First-principles data

Mg2CuIn (I4/mmm) was studied in r²SCAN, where its g(EF) equals 0.29 per eV per atom. Within r²SCAN+rVV10, Cs2PbBr6 (Fm-3m) is found to have a formation energy from the elements of -1.32 eV atom⁻¹. Within r²SCAN with spin–orbit coupling, C39H31NO4S (P1) is found to have a spin-orbit-induced spin splitting in the valence band of 0.00 meV and a conduction-electron spin splitting of 0.00 meV. Ca2ZnSnF8 (P2/m) was studied in r²SCAN, where its B/G ratio equals 3.66, its longitudinal elastic wave velocity (vl) equals 5.15 km/s, its sound velocity vT (shear mode) equals 2.30 km/s, its mean sound velocity vm equals 2.60 km/s, its Debye temperature (ΘD) equals 325 K and its lower limit of lattice thermal conductivity equals 0.96 W/m-K. HfZrTiPd4P4 (Pm) was studied in r²SCAN, where its formation energy from the elements equals -0.99 eV atom⁻¹. Within r²SCAN+U, GaV2O5 (P-1) is found to have a stiffness coefficient c11 of 387 GPa, a stiffness coefficient c12 of 163 GPa, a stiffness coefficient c13 of 121 GPa, a stiffness coefficient c22 of 349 GPa, a stiffness coefficient c23 of 120 GPa and a stiffness coefficient c33 of 353 GPa. Within r²SCAN+U shifted to the HSE06 gap, SrTi4O8 (P-1) is found to have a refractive index (589 nm, 38° from c) of 1.84, a principal refractive index at 589 nm (31° from b) of 2.02 and a refractive index n at 58° from [100] (λ = 589 nm) of 2.49. ErWC2 (Pnma) was studied in r²SCAN, where its average QTAIM atomic volume of Er equals 12.9 Å3, its average QTAIM atomic volume of W equals 12.8 Å3 and its average QTAIM atomic volume of C equals 12.6 Å3. BaIn4Sn2 (P42/mnm) was studied in r²SCAN, where its interband ε2 at 3 eV equals 9.4 and its interband ε2 at 5 eV equals 3.5. Within r²SCAN, Mg6PdPt2 (P-3m1) is found to have an interband ε2 at 0.5 eV of 77, an interband ε2 at 0.75 eV of 49, an interband ε2 at 1 eV of 26, an interband ε2 at 1.25 eV of 14, an interband ε2 at 1.5 eV of 11 and an interband ε2 at 2 eV of 8.6. RaY2Si3O10 (P21/m) was studied in r²SCAN, where its closest Si–O contact distance equals 1.60 Å, its closest Y–O contact distance equals 2.20 Å and its closest Ra–O contact distance equals 2.79 Å. Within r²SCAN+rVV10, SrSc2Te4 (Pnma) is found to have a shear modulus of elasticity of 26.4 GPa, a modulus of elasticity in tension of 67.2 GPa, a Poisson ratio of 0.27, a density of 5.32 g/cm^3, a bulk modulus under hydrostatic loading of 49.3 GPa and an elastic anisotropy index Aᵁ of 0.10. Within r²SCAN shifted to the HSE06 gap, Ca3B2N4 (C2/m) is found to have a n(0) of 2.01, an ε∞ of 4.04, a n at 589 nm of 2.07, a long-wavelength birefringence of 0.336, a Δn at 589 nm of 0.378 and an Abbe number (νd) of 24. Within r²SCAN, LaAg3Zn (I4mm) is found to have a Bader partial charge averaged over La sites of 1.53 e, a Bader partial charge averaged over Ag sites of -0.46 e and a Bader partial charge averaged over Zn sites of -0.15 e. Na2PbPuCl8 (P2/m) was studied in r²SCAN+U, where its average QTAIM atomic volume of Na equals 9.7 Å3, its average QTAIM atomic volume of Pb equals 25.1 Å3, its average QTAIM atomic volume of Pu equals 18.1 Å3 and its average QTAIM atomic volume of Cl equals 35.4 Å3. Sc6IrIn5 (Immm) was studied in r²SCAN, where its interband ε2 at 0.5 eV equals 45, its interband ε2 at 0.75 eV equals 47, its interband ε2 at 1 eV equals 32, its interband ε2 at 1.25 eV equals 23, its interband ε2 at 1.5 eV equals 20 and its interband ε2 at 2 eV equals 18. Within r²SCAN, Zr2TaZn (Pmmm) is found to have a closest Zr–Zn contact distance of 2.93 Å and a closest Zr–Ta contact distance of 2.98 Å. K2AsBr5 (I4mm) was studied in r²SCAN+rVV10, where its bromine 4p band centre (filled states only, valence band top at zero) equals -1.66 eV. Within r²SCAN shifted to the HSE06 gap, Bi4MgO8 (P-1) is found to have a computed onset–gap separation (E_onset − E_gap) of 0.18 eV, an energy at which direct absorption first reaches 10 per micrometre of 2.26 eV, a direct contribution to the absorption coefficient at 589 nm of 4.4 per μm and an ideal PCE at 0.5 μm absorber thickness (direct transitions only) of 22.1 %. BaGe(SO4)2 (R-3m) was studied in r²SCAN, where its mn* parallel to the (001) plane equals 0.95 mₑ. Within r²SCAN+U+rVV10, NaAgMnBr4 (Imma) is found to have a principal component of the electric field gradient at the manganese site of 0.137 ×10²¹ V/m², a ηQ(Mn) of 0.12, an absolute value of the nuclear quadrupole coupling constant of manganese of 1.10 MHz and a highest pure quadrupole resonance frequency of manganese of 0.328 MHz. Na8CeSi6O18 (R-3m) was studied in r²SCAN, where its formation energy from the elements equals -2.74 eV atom⁻¹. Within r²SCAN, MnIr4CuGa2 (P4/mmm) is found to have a free-carrier plasma frequency of 4.32 eV, an rms electron group velocity at EF of 4.78 ×10⁵ m/s, a ρ·λ of 13.8 ×10⁻¹⁶ Ω m², a minimum plasma energy ħω_p of 3.96 eV, a maximum plasma energy ħω_p of 4.49 eV and a product of resistivity and electron mean free path along the most favourable axis of 12.6 ×10⁻¹⁶ Ω m². Within r²SCAN, LaSc2Al (P4/mmm) is found to have an average QTAIM atomic volume of La of 34.7 Å3, an average QTAIM atomic volume of Sc of 16.9 Å3 and an average QTAIM atomic volume of Al of 31.3 Å3.